Q: What does HISS give for Al3Te2Se in C2/m (remark: doubtful: the cell and its end members may not have kept one structure)?
A: The mixing energy relative to AlTe and AlSe in the Fm-3m structure is 12.80 meV atom⁻¹.